1. calcium metasilicate-walstromite, V_{Si}, 2i, frac. coords. 0.27 0.77 0.98, growth conditions minimizing the defect's E_form: r2SCAN with HSE06 band edges (remark: further charges may be stable) defect formation energy with EF halfway between the VBM and CBM 3.43 eV
2. BaAg2MgV2O8 in P-3, H_{i}: r2SCAN with HSE06 band edges emission linewidth at 300 K for hole capture by the 0 charge state 0.65 eV
3. Pr4Ga2O9 in P21/c, Mg_{Pr}, at (0.17, 0.62, 0.57) on a 4e lattice site: r2SCAN with HSE06 band edges non-4f unpaired-electron count for net charge +2 1, non-4f unpaired-electron count for net charge +1 0.00, non-4f unpaired-electron count for net charge -1 0.00
4. alpha-zirconium oxyphosphate(20-1), outermost layer O, subsurface O and P, from the bulk band edges: HSE06 CBM depth below vacuum 3.0 eV
5. half-Heusler ScNiBi in F-43m, H_{i}: r2SCAN with HSE06 band edges (remark: further charges may be stable) charge-state transition level (+/-) referenced to the VBM 0.20 eV, charge-state transition level (+/-) under the CBM 0.06 eV
6. 2H-tungsten disulphide in P63/mmc, (V_{S} + N_{S}) complex: HSE06 charge-state transition level (+/0) referenced to the VBM 0.36 eV, charge-state transition level (+/0) under the CBM 1.15 eV, charge-state transition level (0/-) referenced to the VBM 0.53 eV, charge-state transition level (0/-) under the CBM 0.97 eV
7. B1 tantalum monocarbide(111), outermost layer a half layer of Ta, subsurface C: r2SCAN surface formation energy 3.7 J/m² [experiment: TaC (phase not stated): mean surface energy 1.29 J/m² (1373 K)]
8. ditungsten nitride in P63/mmc, dilute Ta_{W}: r2SCAN (remark: with a chemical potential of 0.0 eV for the replaced atom) dissolution energy from the elemental solute -0.86 eV
9. Zr2PdH2(001) in I4/mmm, outermost layer Pd, subsurface Zr: r2SCAN electron work function 4.3 eV
10. CuCr2O6(010) in P-1, outermost layer a half layer of Cu, subsurface O: r2SCAN site-projected magnetic moment of the outermost Cu atoms 0.32 μ_B, site-projected magnetic moment of the outermost Cr atoms 0.72 μ_B
11. B20 CoSi in P213, neutral Co vacancy, Co-rich: r2SCAN energy of formation 1.2 eV
12. Ba3SrS4(111) in P4/mmm, outermost layer a half layer of BaS, subsurface BaS and SrS, from the bulk band edges: r2SCAN+rVV10 ionization potential (IP) 4.6 eV
13. β-Mn2V2O7 in C2/m, (111) surface, ending in O over O: r2SCAN+U surface relaxation Δz of the outer O atoms (relative to the slab center, outward positive) -0.11 Å
14. zavaritskite (bismuth oxide fluoride), (101) face, outermost layer Bi, subsurface O: r2SCAN surface formation energy 0.6 J/m²
15. skutterudite CeRu4P12(110), outermost layer P, subsurface 2 P: r2SCAN electron work function 4.6 eV
16. Ca3In2Si3O12 in Ia-3d, In_{Ca}: HSE06 (remark: further charges may be stable) charge-state transition level (+/-) referenced to the VBM 4.34 eV, charge-state transition level (+/-) under the CBM 1.33 eV